Cu (space group Fm$\bar{3}$m, #225), unsupported 3.1-nm-thick nanosheet with (111) faces, made, slab of 15 atomic layers, ordered O adlayer (9 atoms/nm²) on the top surface, 300 K, transport along [10$\bar{1}$] by RPBE on rescaled r2SCAN geometries (remark: not checked against measurements; functionals differ widely on its moments) → Sharvin conductance per unit width with E$_F$ shifted by -0.2 eV 32.8 G₀/nm, Sharvin conductance per unit width with E$_F$ shifted by -0.1 eV 33.2 G₀/nm, Sharvin conductance per unit width with E$_F$ shifted by +0.1 eV 33.4 G₀/nm, Sharvin conductance per unit width with E$_F$ shifted by +0.2 eV 32.8 G₀/nm
H–Si(100)(2×1) with one Si–H bond per dimer atom, gain peak (mostly the symmetric C-H stretch of CH3 bonded to N) in the infrared difference spectrum (after less before, reacting groups only, field normal to the surface, 20 cm-1 line width) of the step Si-H* + Mo(NtBu)2(NMe2)2 → Si-Mo(NtBu)2(NMe2)* + HNMe2, supercell cross-section 1.2 nm² by r2SCAN+rVV10 (remark: the product may have lower forms) → harmonic frequency 2956 cm^-1
isolated neutral Ta–Hg atom pair, lowest electronic state found, unrestricted calculation by scalar-relativistic r2SCAN → ⟨S²⟩ value at R = 0.45 Å 0.75, ⟨S²⟩ value at R = 0.5 Å 3.76, ⟨S²⟩ value at R = 0.6 Å 3.76, ⟨S²⟩ value at R = 0.7 Å 3.84, ⟨S²⟩ value at R = 0.8 Å 8.76, ⟨S²⟩ value at R = 0.9 Å 8.76
wurtzite AlN (space group P6$_3$mc, #186), Os dopant on an Al site (Os$_{\mathrm{Al}}$), spin state with total moment 2 μB for defect charge -1 and 3 μB for defect charge -2 by r2SCAN → ΔQ in the one-dimensional configuration coordinate diagram (-1/-2) 9.19 amu^½ Å, max. atomic displacement, -1/-2 0.61 Å
rock salt Al0.75Sc0.25N with C on 4.17% of the anion sites and O on 4.17% of the anion sites, fully relaxed Al$_{36}$Sc$_{12}$C$_2$N$_{44}$O$_2$ supercell, one special quasi-random structure by HSE06 on r2SCAN+rVV10 geometries (remark: the same calculation in r2SCAN+rVV10 missed its lab check) → energy difference from the wurtzite phase, E − E$_{wurtzite}$ 178.9 meV per formula unit
wurtzite GaN (space group P63mc), P on N's site next to interstitial Be, charge +2, Cs symmetry, local vibrational mode: the 2nd highest of 6 by r2SCAN (remark: may lie within the host's longitudinal optical band) → fractional contribution of the defect's beryllium atom to the kinetic energy of the mode 0.49, proportion of the vibrational mode's kinetic energy carried by an N neighbour 1.70 Å away from the Be of the defect (greater share of 2 such neighbours) 0.12, kinetic energy distribution (KED) fraction for the more weakly contributing of 2 N atoms located 1.70 Å from the defect Be 0.07, tilt of the defect Be atom's oscillation direction away from the c-axis 89 deg
Nb–N bond-breaking step in wet etching of surface-oxidized niobium nitride by aqueous HF with H3O⁺ (NbO(OH)2-NHNbO(OH)2 cluster), via initial addition of the incoming ligand to the metal, 1 M etchant as a preformed complex, 3 added explicit waters by LC-ωPBE-D3(BJ)/SMD//B3LYP-D4 (remark: this method missed its lab check; includes the metal's uptake of water; the metal may hold too few waters; forms with a further bridge, which can be much lower, were left out) → Gibbs free energy of association of the separated reactants into the reactant complex at 25 °C -89.7 kJ mol⁻¹, Gibbs free energy of the first transition state (Nb-F bond formation and H transfer) relative to the separated reactants at 25 °C -79.3 kJ mol⁻¹, free energy of the second transition state (Nb–N bond breaking) relative to the isolated reactants at 25 °C -101.7 kJ mol⁻¹
amorphous In-Ga-Zn oxide (In:Ga:Zn = 2:3:1), O atom (bonded to 2 In and 1 Ga at 1.85 to 2.14 Å), defect-free, quenched sample 4 by LAK on r2SCAN geometries (remark: such values missed their lab check; a learned potential made the glass) → ¹⁷O NMR quadrupolar coupling parameter C_Q 4.43 MHz
amorphous In-Ga-Zn-O (In:Ga:Zn = 1:1:2), O atom (bonded to 1 Ga and 2 Zn; 2.93 Å from the defect) at an O vacancy (charge 0; the missing O was bonded to 2 In, 1 Ga and 1 Zn; nearest metals Ga at 1.6 Å, In at 1.9 Å, Zn at 2.3 Å, In at 2.7 Å and Ga at 3.0 Å) by HSE06 on r2SCAN geometries (remark: such values missed their lab check; a learned potential made the glass; includes a lasting rearrangement of the glass) → ¹⁷O NMR quadrupolar coupling parameter C_Q 4.93 MHz
alpha-Al$_2$O$_3$, Ta interstitial (Ta$_{\mathrm{i}}$), charge +1, spin 1, about S6 symmetry, nucleus: Al with 6 O at 1.85 to 1.98 Å, 5.15 Å from the atom with the most spin, mean of 6 alike by DD-PBE0 on HSE06 geometries (remark: the isotropic part lacks core polarization) → ²⁷Al isotropic hyperfine coupling constant 0.58 MHz, ²⁷Al anisotropic hyperfine constant b (A∥ = a + 2b) 0.19 MHz
amorphous In-Ga-Zn-O (In:Ga:Zn = 5:1:6), O atom (bonded to 2 In and 2 Zn; 2.67 Å from the defect) at interstitial H (charge -1; as H on metal; nearest metals Zn at 1.6 Å, In at 2.0 Å, Zn at 2.4 Å, Zn at 2.6 Å and Zn at 3.2 Å) by r2SCAN (remark: such values missed their lab check; a learned potential made the glass; usually not the lowest form at this charge; includes a lasting rearrangement of the glass) → ¹⁷O NMR quadrupolar coupling parameter C_Q 1.74 MHz, EFG tensor asymmetry 0.54
α-cristobalite SiO$_2$(101) surface with 4.9 single silanol groups per nm², band of the Si-O stretch of OH bonded to Si (the lower in wavenumber of 2 such; one mode per cell) at the reacting site after the step O-H* + Mo(NtBu)2(NMe2)2 → O-Mo(NtBu)2(NMe2)* + HNMe2, supercell cross-section 1.6 nm² by PBEsol (remark: not checked against measurements; the product may have lower forms; rough, from few k-points) → infrared intensity per cell, sum of the two in-plane polarizations 150 km/mol